KCa2YTe4 in Cmmm by r2SCAN+rVV10 => calculated E$_{gap}$ 1.71 eV
Sr9O8S in P-3m1, Rb on Sr's site by a hydrogen-like model (on r2SCAN's band mass) (remark: a hydrogen-like estimate) => acceptor transition level of the dopant relative to the valence-band maximum 0.08 eV, ionisation energy of the defect's deepest level with respect to the closer band edge 0.08 eV
orthorhombic PbBi$_2$Sc$_2$SnO$_{12}$ in Cmm2 by G0W0@r2SCAN => calculated G0W0 band gap 2.17 eV
monoclinic Cs$_2$RbBi$_2$Ta$_3$O$_{12}$ in P2$_1$/m by r2SCAN+rVV10 => heat of formation -2.44 eV per atom
rhombohedral ordered Mg$_{6.5}$Zn$_{6.5}$InTe$_7$Se$_7$ in R3 by HSEsol => net spin moment 0.00 μB per atom
hexagonal WSi$_2$N$_4$ in P6$_3$/mmc by r2SCAN+rVV10 => heat of formation -1.17 eV per atom
triclinic ordered In$_{1.25}$Al$_{0.75}$Te$_3$ in P1 by r2SCAN+rVV10 => net spin moment 0.00 μB per atom
cubic Mg$_2$PtGa in Fm$\bar{3}$m by r²SCAN => cell volume per atom 16.6 Å^3/atom
Sc35GeN32 in P4mm by r²SCAN => average surface energy γ$_{avg}$ of the Wulff particle 0.95 J/m², surface area fraction of the dominant form on the equilibrium crystal shape 52 %, flatness of the Wulff polyhedron 2.17, elongation of the equilibrium morphology 1, degree of sphericity of the equilibrium crystal habit 0.75, 5 nm particle formation energy -1.941 eV per atom
orthorhombic Zn(NH$_2$)F in Pmm2 by r2SCAN+rVV10, for its lowest face => E$_{surf}$ 0.22 J/m², ionization potential of the surface 5.67 eV
rhombohedral CuPF$_6$ in R$\bar{3}$ by r2SCAN+rVV10 => heat of formation -2.39 eV per atom
rhombohedral CuNbO$_3$ in R3c, ion: O, by: vacancy, directions: 3 by a learned potential (on structures that it relaxed and DFT didn't) => 3D percolation barrier for oxygen vacancy hopping, computed with a machine-learning force field (MLFF) 0.63 eV